[rev-vdW-DF2] Ti(cyclo[CCHCHCHCH]) adsorbed on Al-terminated γ-TiAl(110) precovered with 15.3 Al per nm², 1.37 nm² cell (remark: this method missed its lab check on clean surfaces; the surface itself rearranges; the layer rearranges into a higher form than its reference, and a lower one may exist): energy of formation from Ti(s), CH4(g) and H2(g) = 3.85 eV, adsorption energy difference from the bare surface (positive if weaker) = -0.78 eV
[DFT-HSE06] baddeleyite-type HfO2, Hg_{Hf}, charge -3, spin 1/2, about C1 symmetry, nucleus: Hg with 6 O at 2.28 to 2.59 Å, part of the defect and with the most spin (remark: this charge is never the stable one; the isotropic part lacks core polarization): ¹⁹⁹Hg isotropic hyperfine coupling constant A_iso = 31831 MHz, anisotropic ¹⁹⁹Hg hyperfine constant b (A∥ = a + 2b) = 13.4 MHz
[ωB97M-V/C-PCM//B3LYP-D4 with no outer waters and a literature proton hydration energy] H⁺ release from aqueous [Sc(C4H4O6)(H2O)4]⁺ to form dissolved [Sc(C4H3O6)(H2O)4], ligand, in any protonation state: L-tartrate (remark: the same calculation in ωB97M-V/SMD missed its lab check): −log Ka at 25 °C = 0.6
[DFT-r2SCAN] a-In–Ga–Zn–O with cation ratio In:Ga:Zn = 3:1:1, O atom (bonded to 3 In and 1 Ga; 3.73 Å from the defect) at an O vacancy (charge 0; the missing O was bonded to 2 In, 1 Ga and 1 Zn; nearest metals Ga at 1.4 Å, In at 2.0 Å, In at 2.2 Å, Zn at 2.6 Å and Ga at 3.2 Å) (remark: such values missed their lab check; a learned potential made the glass; it may ionize in a larger cell): C_Q (e²qQ/h) of ¹⁷O = -1.92 MHz, electric field gradient asymmetry parameter = 0.17
[rev-vdW-DF2] bare SnO2(110) in the rutile structure, ordered monolayer of the carboxylic acid C5H10O2 (R-COOH → RCOO* + H*, R = butyl, H* on a surface anion), 2.33 molecules per nm², 1 per cell (remark: sensitive to the slab's thickness): N_gauche in the tails = 0 per cell, average number of bonds anchoring the adsorbate to the surface = 2 per molecule, mean molecule–substrate oxygen–tin bond distance = 2.19 angstrom
[DFT-r2SCAN] bixbyite In2O3, Zr_{In}–F_{i} complex, charge 0, on the In site with 6 O at 2.13 to 2.23 Å, atom: O with 1 Zr at 2.07 Å, 3 In at 2.08 to 2.61 Å and 1 F at 2.39 Å, 2.1 Å from the defect: QTAIM atomic charge of O in the ground state = -1.29 e, Bader charge difference Δq of O (defective minus pristine crystal) = 0.00 e
[PBE0-D3(BJ) on r2SCAN+rVV10 geometries] amorphous GeSe, reaction Ge-Ge + H2 → Ge-H + H-Ge of one molecule with one Ge-Ge bond, at one 2.52 Å bond picked as typical, with the attacked Ge bonded to 4 Ge, and the leaving Ge to 2 Se and 2 Ge at angles of 85°, 114° and 120° to the bond (remark: a learned potential made the glass): computed zone-center band gap of the bare supercell before adding the molecule = 1.97 eV, computed band gap Eg of the simulation cell (Γ point, pre-reactive complex) = 1.98 eV, computed cell bandgap at the Γ point after the reaction = 2.02 eV
[ωB97X-D3(BJ)] gas-phase formation of WBrF4 and HBr from WBr2F3 and HF by protonolysis: r(W–F) for the bond formed in the first product = 1.89 angstrom, first-product Mayer bond order for the newly created W–F bond = 0.97, charge on W in the first product from Hirshfeld population analysis = 0.80 e, newly formed H–Br bond distance in product 2 = 1.42 angstrom, BO_Mayer(H–Br) of the new bond in product 2 = 0.99
[RPBE//rev-vdW-DF2] AlI3 adsorbed on Al/Ni-terminated NiAl(110) precovered with 3.0 (EtCp) per nm², 1.64 nm² cell (remark: the same calculation in rev-vdW-DF2 missed its lab check on clean surfaces; an adsorbed state may be short-lived; it may split as it lands; the clean surface's cell may differ in width; it binds differently on the clean surface): adsorption energy difference from the bare surface (positive if weaker) = -0.03 eV
[DFT-r2SCAN] amorphous Ga-Zn oxide (Ga:Zn = 2:1), Ga atom (bonded to 5 O; 3.86 Å from the defect) at interstitial H (charge -1; as H on metal; nearest metals Zn at 1.7 Å, Ga at 1.7 Å, Ga at 3.2 Å, Ga at 3.3 Å and Ga at 3.4 Å) (remark: such values missed their lab check; a learned potential made the glass; usually not the lowest form at this charge; includes a lasting rearrangement of the glass): NQCC C_Q for Ga-71 = -11.8 MHz, electric field gradient asymmetry parameter = 0.75
[PBEsol on rescaled r2SCAN geometries] Al2Sc [Fd-3m], suspended (100)-oriented film, 0.69 nm in thickness,, 7 atomic layers, both faces Al-terminated (remark: the relaxation wasn't fully converged; functionals differ widely on its moments): largest local magnetic moment on any atom = 0.00 μ_B
[r2SCAN+rVV10] As2Se3 with an amorphous structure, reaction As-As + HF → As-F + H-As of one molecule with one As-As bond, at one 2.46 Å bond picked as typical, with the attacked As bonded to 2 Se and 1 As, and the leaving As to 2 Se and 1 As at angles of 88° and 105° to the bond, with the molecule beside it, before it reacts (remark: a learned potential made the glass): net charge on the attacked As by Bader partitioning = 0.37 e, Bader effective charge of the departing As atom = 0.35 e, q_Bader(F of the molecule) = -0.82 e, Bader charge on the transferred H atom = 0.72 e